- m-HfO2, copper at an interstitial site neighboring an indium dopant on a hafnium site (Cu_{i}–In_{Hf}), charge +1, spin 1/2, about C1 symmetry, nucleus: In with 7 O at 2.11 to 2.38 Å and 1 Cu at 2.51 Å, part of the defect, 2.51 Å from the atom with the most spin: r²SCAN on HSE06 geometries (remark: the isotropic part lacks core polarization) indium-115 isotropic HFC constant -26.0 MHz, axial component of the ¹¹⁵In hyperfine tensor, (A∥ − a_iso)/2 -0.69 MHz
- hydroxylated (-111) surface of monoclinic ZrO2 with 4.5 bridging OH groups per nm², C atom (in C10H10ClHf; bonded to H, 2 C and Hf; one of 10 alike) of reacted HfCp2Cl2 (split into C10H10ClHf (on O) and Cl (on Zr)), adsorbate coverage of 0.75 per nm²: HSE06 ΔSCF on r²SCAN+rVV10 geometries (remark: its lab check passed, but had no case like this; other products may be lower) C 1s core-level binding energy (CLBE, from the surface's pre-adsorption vacuum level, aligned to one measured peak) 290.04 eV
- a-InGaZnO4 (low density, 5.24 g/cc), O atom (of a hydroxyl; neighbours Ga at 1.93 Å (which has 4 O), In at 2.36 Å (6 O), Zn at 2.44 Å (5 O); H at 0.967 Å; 0.97 Å from the defect) at interstitial H (charge +1; as a hydroxyl; nearest metals Ga at 2.5 Å, Zn at 2.7 Å, In at 2.9 Å, Ga at 3.0 Å and In at 3.0 Å), 1 eV smearing, energy calibration from the experimental ZnO peak position: LAK with a full core hole on r²SCAN geometries (remark: such values missed their lab check; a learned potential made the glass) O K-edge onset energy (σ = 0.25 Mb) 533.01 eV, intensity-weighted mean energy of the O K-edge absorption (528–548 eV) 539.07 eV, location of the 1st of 3 maxima in the O K-edge absorption cross-section 534.5 eV, E_peak (O K-edge XAS, 2nd of 3 peaks) 539.5 eV, O K-edge XAS peak energy E_peak (3rd of 3) 545.5 eV
- SiH3Cl(ads) → SiH2Cl(ads) + H(ads) on MoSi2(112) (tetragonal, Si termination, Mo precoverage 19.4 nm⁻²), surface cell area 1.24 nm²: harmonic transition-state theory on RPBE//rev-vdW-DF2 (remark: an adsorbed state may be short-lived; it may split as it lands; the path may rise further; only an estimate, as no saddle converged) log10 of the forward rate constant in s⁻¹ at 200 °C 10.1, log10 of the forward rate constant in s⁻¹ at 300 °C 10.5, log10 of the forward rate constant in s⁻¹ at 400 °C 10.8
- diamond cubic Si, nickel at an interstitial site neighboring a substitutional aluminum atom (Ni_{i}–Al_{Si}), μ_tot(q = 0) = 1 μB, μ_tot(q = -1) = 0 μB: DFT-HSE06 (remark: such values missed their lab check) PL band width W(0 K) for electron capture by the 0 state 0.08 eV, free-to-bound emission linewidth at 0 K (hole capture in charge state -1) 0.09 eV
- non-crystalline SiO2 of normal mass density from a bond-switching simulation, one HF molecule, at one cell's bottleneck, in a ring of 7 Si and 7 O atoms, centred 2.45 Å from the nearest atom of the undisturbed glass, closest contact H to O 1.62 Å: transition-state theory on r²SCAN+rVV10 (remark: not checked against measurements; the glass is a bond-switching model; may hold only below about 10^3 Pa; uncertain by an order of magnitude or more; a real film may be far more permeable) decadic logarithm of the gas permeability coefficient in mol·m⁻¹·s⁻¹·Pa⁻¹ for that cell at infinite dilution and 25 °C -14.4
- bare (100) face of MgO, surface Mg atom (bonded to 5 O, and to N of the adsorbate; 0.2 Å above the adsorbate-free surface's top heavy atom; one of 3 alike) beside intact adsorbed Sn(NMe2)4, adsorbate coverage of 0.71 per nm²: r²SCAN ΔSCF on r²SCAN+rVV10 geometries (remark: its lab check passed, but had no case like this) Mg 2p3/2 binding energy shift relative to the substrate peak 0.36 eV, initial-state Mg 2p3/2 chemical shift referenced to the substrate signal 0.29 eV, screening component of the substrate-referenced magnesium 2p3/2 binding-energy shift 0.07 eV
- excess helium atom in a-Ru50Ta50, mean over cells, most stable site half filled in equilibrium with ideal He gas: DFT-r2SCAN (remark: not checked against measurements; a site's energy may be too low, if the glass itself settled; a learned potential made the glass) gas pressure at 25 °C as log₁₀(p/bar) 52.3, gas pressure at 100 °C as log₁₀(p/bar) 43.0, gas pressure at 400 °C as log₁₀(p/bar) 26.6
- short-circuited Pd(001)/PbZr0.5Ti0.5O3(001)/Pd(001) capacitor with a tetragonal P4mm film, 17 cation planes, PbO-terminated, ordered alloy, fcc Pd strained to the film, single domain: RPBE on r²SCAN+rVV10 geometries (remark: not checked against measurements; an interface reacted) internal electric field along the film normal (positive along the polarization) 0.6 MV/cm
- GaN (10-10) (clean, 1 Sc in nearest like top-layer site not bonded to reaction site), reaction Ga(CH3)3(g) → Ga(CH3)2* + CH3* (dissociative adsorption; Ga(CH3)2 goes to the N atom and CH3 to the Ga atom) at two bonded surface atoms (bare Ga and bare N), 1.32 nm² surface cell: transition-state theory on r²SCAN+rVV10 (remark: this method missed its lab check on barriers) common logarithm of the rate constant in s⁻¹ for the adsorbed reactant to cross the barrier at 700 °C 11.9, common logarithm of the rate constant in s⁻¹ for the adsorbed reactant to cross the barrier at 900 °C 12.0, common logarithm of the rate constant in s⁻¹ for the adsorbed reactant to cross the barrier at 1100 °C 12.1
- NiSi (space group Pnma, orthorhombic), MnP structure type (b < a < c), uniform triaxial tension: DFT-r2SCAN (remark: not well converged with the k-mesh, so an early peak may not be real; past the first instability in r2SCAN) stress under hydrostatic tension at 8% mean linear strain 23.7 GPa, stress under hydrostatic tension at 10% mean linear strain 25.4 GPa, stress under hydrostatic tension at 12% mean linear strain 24.7 GPa
- a-In-Ga-O (cation ratio In:Ga = 3:1), In atom (bonded to 6 O at 2.12 to 2.19 Å), melt-quench model no. 8, without defects: LAK on r²SCAN geometries (remark: such values missed their lab check, which had only other elements; a learned potential made the glass; the sign means little, as η is near 1) indium-115 quadrupolar coupling C_Q 83 MHz
- amorphous In-Ga-Zn oxide (In:Ga:Zn = 1:2:1), Ga atom (bonded to 4 O; 3.04 Å from the defect) at an O vacancy holding one H (charge +1; as H on metal; the missing O was bonded to 1 In and 2 Ga; nearest metals Ga at 1.7 Å, In at 2.7 Å, Ga at 2.9 Å, Ga at 3.0 Å and Zn at 3.1 Å): DFT-r2SCAN (remark: not checked against measurements; a learned potential made the glass; without the cell's charged background, about 0.2 eV higher per unit of positive charge; with the core hole its sign may differ) ΔEB(Ga 1s, initial state) with respect to the pristine-film Ga average 0.01 eV, initial-state Ga 1s core-level binding energy shift relative to the same atom in the defect-free structure -0.12 eV
- isolated Cr atom on suspended defect-free single-layer 2H-WSe2, strained 4% biaxially in tension: r²SCAN+rVV10 (remark: this method missed its lab check; the top is a crossing of two electronic states) energy at the top of the pass-through barrier, relative to the atom far from the sheet -0.15 eV, energy at the through-sheet saddle point with respect to bulk chromium 3.60 eV
- gas-phase oxidative-addition pathway from PtCl2(CO)2 + GeH4 to PtH(GeH3)Cl2(CO)2: transition-state theory with Eckart tunneling on PBE0-D3(BJ)//ωB97X-D3(BJ) (remark: the same calculation in ωB97M-V missed its lab check on rates; may be far slower at low pressure) common logarithm of the high-pressure limiting rate coefficient in cm³ molecule⁻¹ s⁻¹ at 100 °C -24.7, common logarithm of the high-pressure limiting rate coefficient in cm³ molecule⁻¹ s⁻¹ at 200 °C -22.1, common logarithm of the high-pressure limiting rate coefficient in cm³ molecule⁻¹ s⁻¹ at 300 °C -20.5, common logarithm of the high-pressure limiting rate coefficient in cm³ molecule⁻¹ s⁻¹ at 400 °C -19.3
- NbC (space group Fm-3m, cubic), platinum diffusing by the vacancy mechanism, at a C lattice site with a paired C vacancy, rich limits bounded by the pure elements or by spontaneously forming vacancies, no competing compounds included: optB86b-vdW on r²SCAN geometries (remark: the same calculation in r2SCAN missed its lab check; diffusion in real samples may be far faster) activation energy of diffusion with equilibrium vacancies, Nb-rich 3.09 eV, activation energy of diffusion with equilibrium vacancies, C-rich 3.22 eV
- 4H-SiC, antisite silicon on the carbon sublattice neighboring an arsenic dopant on a silicon site (Si_{C}–As_{Si}), 4H polytype, charge 0, spin 1/2, on the hexagonal site of C and the quasi-cubic site of Si, about Cs symmetry, nucleus: Si with 3 Si at 2.16 to 2.18 Å and 1 As at 2.21 Å, part of the defect, 2.21 Å from the atom with the most spin: DFT-HSE06 (remark: this charge is never the stable one; rough, as it's sensitive to the k-mesh; the isotropic part lacks core polarization) smallest-magnitude principal value of the ²⁹Si hyperfine tensor -22.0 MHz, median-magnitude eigenvalue of A(²⁹Si) -24.1 MHz, largest-magnitude principal component of A(²⁹Si) -26.8 MHz
- MgZnO2 (Pmc21) with F on 3.12% of the O sites (1.3×10²¹ cm⁻³), ordered alloy, periodic array of neutral dopants, site beside 2 Mg and 2 Zn, at the undoped r2SCAN lattice, site symmetry m, no spin-orbit coupling: LAK on r²SCAN geometries (remark: not checked against measurements; another form is close in energy, and other methods may prefer it) free-electron count per dopant 1
- H3PO4-facilitated water attack on cluster-modeled SiGe (SiH2(OH)-GeH3) with Si-Ge bond rupture in an aqueous medium, 1 M etchant, +3 explicit H2O, direct reaction, no adduct formed: LC-ωPBE-D3(BJ)/SMD//B3LYP-D4 (remark: this method missed its lab check; the change with temperature is unreliable; ωB97M-V's barriers for Ge and SiGe are far above those from measured etch rates) log10 of the reaction rate per bond in 1/s from the Eyring equation at 80 °C with 1 M etchant -5.6, log10 of the reaction rate per bond in 1/s from the Eyring equation at 160 °C with 1 M etchant -3.9
- excess hydrogen atom in a-Ta50C25N25, in one cell, at the highest saddle of the easiest endless path, with nearby atoms Ta 1.76, Ta 1.80, Ta 1.81, N 1.97 Å away, without zero-point energy: RPBE on rescaled r²SCAN geometries (remark: not checked against measurements; the chain of hops may not join up in DFT; for H in metallic glasses such barriers are mostly above the measured ones; a learned potential made the glass) energy barrier to permeation per permeating atom measured from gas-phase H2 1.19 eV, activation energy for diffusion Qd 1.33 eV
- product complex (PC) for the ligand exchange WH3Cl2(g) + SiH4(g) → WH4Cl(g) + SiH3Cl(g), calculated as a doublet: ωB97X-D3(BJ) MBO(H–Si) for the shorter additional inter-reactant bond 0.27, H···Si separation in the longer of the additional bonds joining the reactants 1.86 Å, Mayer bond order of the longer additional H-Si bond between the two reactants 0.27, net Hirshfeld charge on the first reactant moiety -0.04 e, fragment spin population of reactant 1 0.97
- NaTaO3 crystallized in a perovskite lattice, epitaxial (111) film, -2% in-plane biaxial strain, P21/c symmetry: r²SCAN+rVV10 (remark: not checked against measurements) O character of the VBM 0.98, Ta contribution to the conduction band minimum 0.94, O contribution to the conduction band minimum 0.05
- hydroxylated wurtzite ZnO(0001), with 5.6 bridging OH per nm², N atom (in C4H13N2OSn; bonded to 2 C and Sn, and to Zn of the surface) of the adsorbed product of the step O-Sn(NMe2)3* + H2O → O-Sn(NMe2)2(OH)* + HNMe2 (earlier: Sn(NMe2)4 binds at O-H and loses NMe2 as HNMe2), coverage 0.92 per nm²: r²SCAN ΔSCF on r²SCAN+rVV10 geometries (remark: not checked against measurements; the slab has an unscreened polarization field; the product may have lower forms) N 1s binding energy shift with respect to N bound to 2 C and one Sn in gas-phase TDMASn -1.95 eV, initial-state N 1s binding-energy shift vs. N bound to 2 C and Sn in gas-phase TDMASn -0.71 eV, ΔBE_FS(N 1s) vs. N bonded to 2 C and Sn in gas-phase Sn(N(CH3)2)4 -1.24 eV
- alpha-Al2O3, fluorine dopant on an oxygen site neighboring a fluorine dopant on an oxygen site (F_{O}–F_{O}), charge -1, spin 1/2, about C1 symmetry, nucleus: F with 3 Al at 1.83 to 2.11 Å and 1 F at 2.06 Å, part of the defect, 3.01 Å from the atom with the most spin: PBEsol on HSE06 geometries (remark: this charge is never the stable one) spin-up minus spin-down electron count in the atom's Voronoi cell 0.000 electrons